Calculated properties

orthorhombic ordered TlI₀.₅Br₁.₅ [Ibam]; r2SCAN+rVV10; Vzz at the Tl nucleus 8.13 ×10²¹ V/m²; η of the EFG at Tl 0.09; Vzz at the I nucleus 153 ×10²¹ V/m²; η of the EFG at I 0.02; I quadrupolar coupling magnitude 2553 MHz; I NQR frequency ν_NQR (highest line) 766 MHz
ilmenite-type MgO₃Si; r²SCAN; Vzz at the Mg nucleus 0.35 ×10²¹ V/m²; η of the EFG at Mg 0.00; Mg quadrupolar coupling magnitude 1.70 MHz; Mg NQR frequency ν_NQR (highest line) 0.511 MHz; Vzz at the Si nucleus 0.42 ×10²¹ V/m²; η of the EFG at Si 0.00
monoclinic RuTa₈Ti₂ [C2/m]; r²SCAN; Vzz at the Ti nucleus -0.45 ×10²¹ V/m²; η of the EFG at Ti 0.98; Ti quadrupolar coupling magnitude 2.70 MHz; Ti NQR frequency ν_NQR (highest line) 0.519 MHz; Vzz at the Ru nucleus 1.02 ×10²¹ V/m²; η of the EFG at Ru 0.66
tetragonal ordered Hf₀.₅Zr₁.₅Rh [P4mm]; r²SCAN; Vzz at the Hf nucleus 8.25 ×10²¹ V/m²; η of the EFG at Hf 0.00; Hf quadrupolar coupling magnitude 672 MHz; Hf NQR frequency ν_NQR (highest line) 144 MHz
orthorhombic AlFe [Imma]; r²SCAN; Vzz at the Fe nucleus 3.03 ×10²¹ V/m²; η of the EFG at Fe 0.75; Vzz at the Al nucleus -1.26 ×10²¹ V/m²; η of the EFG at Al 0.49; Al quadrupolar coupling magnitude 4.47 MHz; Al NQR frequency ν_NQR (highest line) 1.28 MHz
Ba2CoPaO6 [Fm-3m]; r2SCAN+U; Vzz at the Ba nucleus 0.00 ×10²¹ V/m²; Vzz at the Co nucleus 0.00 ×10²¹ V/m²; Vzz at the Pa nucleus 0.00 ×10²¹ V/m²; Vzz at the O nucleus 5.10 ×10²¹ V/m²; η of the EFG at O 0.00; O quadrupolar coupling magnitude 3.15 MHz
tetragonal AgF₆PdTl [P4₂nm]; r²SCAN; Vzz at the Tl nucleus 3.27 ×10²¹ V/m²; η of the EFG at Tl 0.18; Vzz at the Ag nucleus -0.84 ×10²¹ V/m²; η of the EFG at Ag 0.56
monoclinic AlMo₂V₂ [C2/m]; r²SCAN; Vzz at the Al nucleus 0.05 ×10²¹ V/m²; η of the EFG at Al 0.28; Al quadrupolar coupling magnitude 0.160 MHz; Al NQR frequency ν_NQR (highest line) 0.047 MHz
orthorhombic BiPd₂Sn [Pmmn]; r²SCAN; Vzz at the Bi nucleus 4.61 ×10²¹ V/m²; η of the EFG at Bi 0.84; Bi quadrupolar coupling magnitude 47.0 MHz; Bi NQR frequency ν_NQR (highest line) 7.37 MHz
orthorhombic NNbO₂Sr [Ima2]; r²SCAN; Vzz at the Sr nucleus -1.79 ×10²¹ V/m²; η of the EFG at Sr 0.78; Sr quadrupolar coupling magnitude 13.2 MHz; Sr NQR frequency ν_NQR (highest line) 2.09 MHz; Vzz at the Nb nucleus 7.39 ×10²¹ V/m²; η of the EFG at Nb 0.01
HfAg [P4/nmm]; r²SCAN; Vzz at the Hf nucleus 14.5 ×10²¹ V/m²; η of the EFG at Hf 0.00; Hf quadrupolar coupling magnitude 1178 MHz; Hf NQR frequency ν_NQR (highest line) 253 MHz; Vzz at the Ag nucleus -4.46 ×10²¹ V/m²; η of the EFG at Ag 0.00
tetragonal F₆FeMg₂ [P4₂/mnm]; r2SCAN+U; Vzz at the Mg nucleus 0.81 ×10²¹ V/m²; η of the EFG at Mg 0.47; Mg quadrupolar coupling magnitude 3.88 MHz; Mg NQR frequency ν_NQR (highest line) 1.12 MHz; Vzz at the Fe nucleus 18.7 ×10²¹ V/m²; η of the EFG at Fe 0.21